Calculated properties

- hexagonal BaNi$_{4}$Ga$_{6}$ in P$\bar{6}$m2, H$_{i}^{0}$ center, 33-atom cell, from the pure elements: HSE06 (remark: doubtful: it includes the strain energy of another functional's geometry) defect formation enthalpy ΔH$_{f}$ 0.09 eV
- orthorhombic HfTa$_{2}$WSi$_{2}$ in Fmm2, Hf$_{W}^{0}$ center, 36-atom cell, from the pure elements: r2SCAN defect formation enthalpy ΔH$_{f}$ -1.01 eV
- La2IrRhP2O2 in P-4m2, neutral O vacancy (site 2 of 2), 32-atom cell: PBEsol+DMFT largest local d moment surviving at long times in the paramagnet 0.150 Bohr magnetons, largest instantaneous d-shell magnetic moment 1.210 Bohr magnetons
- tetragonal La$_{2}$Ir$_{4}$CuGa$_{3}$ in P$\bar{4}$m2: HSEsol average DOS within approximately ±0.4 eV of the Fermi level 0.324 states/eV per atom
- tetragonal In$_{2}$Al$_{5}$Sb$_{7}$ in I$\bar{4}$m2, Si$_{Al}$ center (site 3 of 3), 1 in 10: LDA (remark: doubtful: it includes the strain energy of another functional's geometry) substitution energy 1.43 eV
- cubic Ba$_{2}$AlBiO$_{6}$ in Fm$\bar{3}$m: SevenNet-l3i5 (machine-learned potential) atomic volume 14.1 Å³/atom
- hexagonal KLiS in P6$_{3}$/mmc, Bi$_{S}$ center, 1 in 8: HSE06 calculated widest gap in the density of states around E$_{F}$ 1.498 eV, calculated E$_{LUMO}$ − E$_{HOMO}$ 0.000 eV, net μ$_{spin}$ per cell 1 Bohr magnetons, max. atomic spin moment m$_{s}$ 0.375 Bohr magnetons
- rhombohedral Mo$_{3}$W$_{3}$Si$_{2}$ in R32: HSE06 calculated bandgap energy 0.00 eV
- orthorhombic Sr$_{3}$Bi$_{2}$O (110) in Cmcm, 3.8 Å film: r2SCAN calculated bandgap energy 0.00 eV
- tetragonal AgAlSiTe$_{4}$ in I$\bar{4}$: PBEsol0 calculated widest gap in the density of states around E$_{F}$ 2.524 eV, calculated E$_{LUMO}$ − E$_{HOMO}$ 2.524 eV
- Ag2SnSe2Te in Cm, P substituting for Te, 1 in 6: SevenNet-l3i5 (machine-learned potential) substitution energy 0.56 eV
- hexagonal Ba$_{3}$In$_{3}$Ga$_{2}$ in P6$_{3}$/mmc, V$_{Ga}^{0}$ center, 32-atom cell, from the pure elements: PBEsol defect formation enthalpy ΔH$_{f}$ 1.07 eV
- tetragonal WIr$_{2}$In (110) in P4/mmm, 12.1 Å film: SevenNet-0 (machine-learned potential) E$_{surf}$ 1.42 J m⁻²
- Y6BSe3S2 in C2/m, (010) surface, 5.9 Å film: HSE06 calculated bandgap energy 0.00 eV
- pyrite-type RuO$_{2}$, Pd$_{Ru}$ center, 1 in 8: PBEsol average DOS within approximately ±0.4 eV of the Fermi level 0.498 states/eV per atom
- tetragonal Pd$_{2}$CuSn in P4/mmm, Sn$_{Pd}^{0}$ center, 32-atom cell: HSE06 average DOS within approximately ±0.4 eV of the Fermi level 0.338 states/eV per atom
- monoclinic InCuHfS$_{3}$ in P2$_{1}$/m: PET-OMat-S (machine-learned potential) incompressibility 38 GPa
- Ge3SiC4 in P-6m2: LDA calculated widest gap in the density of states around E$_{F}$ 1.321 eV, calculated E$_{LUMO}$ − E$_{HOMO}$ 1.321 eV
- orthorhombic Ti$_{2}$Cr$_{2}$CuTe$_{8}$ in Imm2: HSE06 calculated bandgap energy 0.00 eV
- monoclinic Ag$_{4}$Cu$_{4}$Ti$_{2}$SeS$_{7}$ in Cm, far pair: vdW-DF3-opt1 (remark: doubtful: it includes the strain energy of another functional's geometry) defect pairing energy (negative when pairing is favourable) -0.008 eV
- tetragonal SrHF (100) in P4/nmm, 14.3 Å film: PBEsol E$_{surf}$ 0.54 J m⁻²
- orthorhombic ScNiAl$_{2}$ (001) in Cmcm, 6.6 Å film: PBEsol average DOS within approximately ±0.2 eV of the Fermi level 0.811 states/eV per atom
- orthorhombic ScPt$_{2}$Ge in Cmcm: PBEsol incompressibility 177 GPa
- CdZn5O6 in P31m, neutral Cd-on-Zn antisite (site 2 of 2), 36-atom cell, from the pure elements: HSE06 (remark: doubtful: it includes the strain energy of another functional's geometry) defect formation enthalpy ΔH$_{f}$ 1.23 eV
- tetragonal Sc$_{4}$Ru$_{3}$Pd in P4/mmm: PBEsol average DOS within approximately ±0.4 eV of the Fermi level 0.589 states/eV per atom
- rock-salt GaTe in Fm$\bar{3}$m, P$_{Te}$ center, 1 in 16: PBEsol cell length a 5.763 Å, doped-site bond distance d$_{avg}$, averaged over the 6 nearest neighbours 2.618 Å, per-atom volume change ΔV/V$_{0}$ -2.222 %
- CuAlSTe in Cc, (010) surface, 7.9 Å film: N12 conduction band minimum below the vacuum level 3.40 eV
- Ti3WCu2 in P4/mmm: HSE06 incompressibility 147 GPa
- tetragonal ScPd$_{14}$Zn in P4/mmm, B$_{i}^{0}$ center, 32-atom cell: HSE06 average DOS within approximately ±0.4 eV of the Fermi level 0.634 states/eV per atom
- tetragonal SrPdAgSi$_{2}$ in I$\bar{4}$m2, Zr$_{Sr}$ center, 1 in 5: PBEsol average DOS within approximately ±0.4 eV of the Fermi level 0.400 states/eV per atom
- orthorhombic In$_{3}$Ga$_{2}$P$_{5}$ in Imm2, Ga$_{P}^{0}$ center (site 1 of 3), 30-atom cell, from the pure elements: vdW-DF2 (remark: doubtful: it includes the strain energy of another functional's geometry) defect formation enthalpy ΔH$_{f}$ 2.23 eV
- orthorhombic Hg$_{5}$O$_{4}$Br$_{2}$ in Ibam, Zn$_{Hg}$ center (site 1 of 3), 1 in 20: HSE06 calculated widest gap in the density of states around E$_{F}$ 1.376 eV, calculated E$_{LUMO}$ − E$_{HOMO}$ 1.376 eV